First-principles data

Calculations on AgCu₂AuSn₂ (I4mm) with PET-OMAD-S (machine-learned potential) yield an elastic constant C44 of 10.58 GPa.